DFT results

Crystal	Symmetry	Case	Theory	Remark	ΔE_f [eV]
SrPt2GaGe	P4/nmm	neutral Ga interstitial, 30-atom cell, from the pure elements	HSE06	doubtful: it includes the strain energy of another functional's geometry	1.10
W₃VS₇Te	P3m1, No. 156	neutral tellurium-on-sulfur antisite defect (site 2 of 7), 36-atom supercell, referenced to the pure elements	rVV10	-	1.53
PdAu₇Ag₄	P1̄, No. 2	neutral gold monovacancy (site 2 of 4), 24-atom supercell, referenced to the pure elements	PET-MAD-S 1.6 (machine-learned potential)	-	0.83
SrPb₂F₆	Immm, No. 71	neutral strontium self-interstitial, 36-atom supercell, referenced to the pure elements	PBEsol+D3(BJ)	doubtful: it includes the strain energy of another functional's geometry	-1.39
Mg₃Cd₅S₆Se₂	Cm, No. 8	neutral magnesium monovacancy (next to 3 S and 1 Se), 32-atom supercell, referenced to the pure elements	r2SCAN	-	6.14
Al₇P₅As₂	R3m, No. 160	neutral aluminum self-interstitial, 56-atom supercell, referenced to the pure elements	LAK	doubtful: it includes the strain energy of another functional's geometry	4.91
Sr₂Pt₃AuAs₄	P4̄m2, No. 115	neutral strontium-on-gold antisite defect, 40-atom supercell, referenced to the pure elements	optB86b-vdW	doubtful: it includes the strain energy of another functional's geometry	-0.33
Ga3Al3PAs5	P1	neutral Ga vacancy (site 2 of 3), 24-atom cell, from the pure elements	LDA	doubtful: it includes the strain energy of another functional's geometry	3.44
HfZrTa2Ge2	I4mm	neutral Zr-on-Ta antisite, 30-atom cell, from the pure elements	PET-OMat-S (machine-learned potential)	-	0.06
Pb3CdSn3Te7	P1	neutral Pb vacancy (site 2 of 3), 28-atom cell, from the pure elements	optB88-vdW	doubtful: it includes the strain energy of another functional's geometry	1.34
YbAl2Si2	P-3m1	neutral Al vacancy, 30-atom cell, from the pure elements	mBEEF	doubtful: it includes the strain energy of another functional's geometry	3.10
V2WMoS8	P3m1	neutral V interstitial, 36-atom cell, from the pure elements	PET-OMat-S (machine-learned potential)	doubtful: it includes the strain energy of another functional's geometry	-1.02
Co7Ge2Si2	P3m1	neutral Co vacancy (site 2 of 7), 33-atom cell, from the pure elements	MACE-MPA-0 (machine-learned potential)	-	0.65
Mo₆PtGa	Pm3̄, No. 200	neutral gallium monovacancy, 32-atom supercell, referenced to the pure elements	PBEsol	-	3.79
Zr₂VAl₃	R3̄m, No. 166	neutral aluminum-on-zirconium antisite defect, 24-atom supercell, referenced to the pure elements	HSE06	doubtful: it includes the strain energy of another functional's geometry	0.74
Sr₃PtGa₃Ge₂	P31m, No. 157	neutral platinum-on-gallium antisite defect, 27-atom supercell, referenced to the pure elements	HSE06	doubtful: it includes the strain energy of another functional's geometry	-0.31